Simulation summary

Rb₂Ni₂US₄ (rubidium nickel uranium sulfide) [No. 12] | r²SCAN | computed bandgap energy: 0.0 eV
Ca6N3Br2Cl [P-3m1] | r²SCAN | average Bader volume per Ca atom: 13.2 Å3 | average Bader volume per N atom: 21.5 Å3 | average Bader volume per Br atom: 32.8 Å3 | average Bader volume per Cl atom: 29.1 Å3
ScCoPdIn intermetallic [No. 216] | r²SCAN | Sc-3d N(E_F) per eV per Sc atom: 0.50 | Co-3d N(E_F) per eV per Co atom: 0.22 | Pd-4d N(E_F) per eV per Pd atom: 0.13 | In-5s N(E_F) per eV per In atom: 0.025 | In-5p N(E_F) per eV per In atom: 0.28
DyV₆Sn₆ intermetallic [No. 191] | r²SCAN | C11: 253 GPa | C12: 74.7 GPa | C13: 59.9 GPa | C33: 269 GPa | C44: 80.6 GPa
Mg2CdBr6·12H2O [R-3] | r²SCAN+rVV10 | V_zz at the Br nucleus: 10.9 ×10²¹ V/m² | quadrupole asymmetry parameter for bromine: 0.40 | abs(C_Q) for Br: 81.4 MHz | highest zero-field quadrupole resonance frequency of the Br nuclei: 41.8 MHz
OsAsTe [No. 14] | r²SCAN | heat of formation: -0.3 eV atom⁻¹
Ca₂MgPd₄Ga₃ intermetallic [No. 115] | r²SCAN | unscreened plasma energy of the conduction electrons: 4.41 eV | minimum unscreened ħω_p over polarizations: 4.35 eV | first (lowest) plasmon energy: 10.95 eV | Q_LSP (−ε′/ε″) at 633 nm: 1.0 | solar absorptance α_s (opaque): 30 % | T_vis of a 10 nm film: 37 %
Y₂CoGe₂ (yttrium cobalt germanide) [No. 12] | r²SCAN | average Bader volume per Y atom: 16.4 Å3 | average Bader volume per Co atom: 16.5 Å3 | average Bader volume per Ge atom: 24.9 Å3
ZnS2O6F2 [P-3] | r²SCAN+rVV10 | Pugh's ratio B/G: 1.31 | compressional wave velocity: 3.99 km s⁻¹ | speed of sound (transverse waves): 2.45 km s⁻¹ | mean acoustic wave velocity: 2.71 km s⁻¹ | Debye temperature T_D: 344 K | minimum lattice thermal conductivity: 0.90 W/(m·K)
CrVO₂Cl₂ [No. 25] | r²SCAN+U+rVV10 | Bader partial charge averaged over Cr sites: 1.80 e | Bader partial charge averaged over V sites: 1.90 e | Bader partial charge averaged over O sites: -1.25 e | Bader partial charge averaged over Cl sites: -0.60 e
EuZrI6 [C2/c] | r²SCAN+rVV10 | average Bader volume per Eu atom: 21.2 Å3 | average Bader volume per Zr atom: 14.5 Å3 | average Bader volume per I atom: 49.6 Å3
In4Br7 [C2/c] | r²SCAN+rVV10 | electron effective mass m*: 0.84 m_e
ZrNi₉Zn₂ intermetallic [No. 166] | r²SCAN | magnetic moment at the Zr site: -0.08 μB
platinum(IV) sulfide [No. 62] | r²SCAN | C44: 41.8 GPa | C55: 65.0 GPa | C66: 40.4 GPa
EuCu₂Ga₃ intermetallic [No. 191] | r²SCAN | ε″ (interband, 3 eV): 11 | ε″ (interband, 5 eV): 8.4
Cs₂TeI₂Br₄ [No. 139] | r²SCAN+rVV10 | volume: 39 Å3/atom
EuYbSn [P63/mmc] | r²SCAN | small-sphere absorption in water over the 400–700 nm range: 18 μm²/μm³ | small-sphere absorption in water over the 700–1350 nm range: 5.1 μm²/μm³
NbWMo₆ intermetallic [No. 123] | r²SCAN | ε″ (interband, 3 eV): 23 | ε″ (interband, 5 eV): 24
Ba2SrSn2As4 [C2/m] | r²SCAN+rVV10 | average Bader volume per Ba atom: 30.0 Å3 | average Bader volume per Sr atom: 19.9 Å3 | average Bader volume per Sn atom: 25.9 Å3 | average Bader volume per As atom: 36.0 Å3
C₁₅H₁₀N₄O₂ [No. 2] | r²SCAN+rVV10 shifted to the HSE06 gap | principal refractive index at 589 nm (35° from a): 1.70 | n(589 nm) at 46° from the b axis: 1.90 | 589 nm refractive index for polarization 39° off the c-axis: 2.11
Na₄InPu₃S₈ (sodium indium plutonium sulfide) [No. 166] | r²SCAN | nearest-neighbour bond length d(In–S): 2.70 Å | nearest-neighbour bond length d(Pu–S): 2.79 Å | nearest-neighbour bond length d(Na–S): 2.91 Å
NbV2Mo2 [R-3m] | r²SCAN | ε″ (interband, 3 eV): 21 | ε″ (interband, 5 eV): 14
TaZn8 [I4/mmm] | r²SCAN | mean ε2 over 800–2500 nm (interband only, no Drude term): 33
C₈H₁₀Li₄O₁₃ [No. 20] | r²SCAN+rVV10 | electron effective mass m*: 4.00 m_e
Y₃NiGa₃Sn₂ intermetallic [No. 189] | r²SCAN | ε″ (interband, 3 eV): 20 | ε″ (interband, 5 eV): 7.2
CsCl-type LuPd [Pm-3m] | r²SCAN | Lu-5d N(E_F) per eV per Lu atom: 0.59 | Lu-4f N(E_F) per eV per Lu atom: 0.001 | Pd-4d N(E_F) per eV per Pd atom: 0.17
Sc4AgInGa2 [R-3m] | r²SCAN | ε_1 at 633 nm: 1.5 | imaginary part of the relative permittivity at 633 nm: 20
MgTiPd₆ intermetallic [No. 123] | r²SCAN | abs(C_Q) for Ti: 2.54 MHz | highest zero-field quadrupole resonance frequency of the Ti nuclei: 0.543 MHz
ordered Rb₀.₅K₀.₅SrBi [No. 99] | r²SCAN+rVV10 | energy offset between the first and second valence bands: 0.00 eV
K₂SrI₂Cl₂ [No. 139] | r²SCAN+rVV10 | electron effective mass m*: 0.39 m_e
Ti₆PtSn intermetallic [No. 200] | r²SCAN | magnetic moment per atom: 0.1 Bohr magnetons per atom
NdIrP (neodymium iridium phosphide) [No. 109] | r²SCAN | average Bader volume per Nd atom: 18.3 Å3 | average Bader volume per Ir atom: 22.8 Å3 | average Bader volume per P atom: 18.6 Å3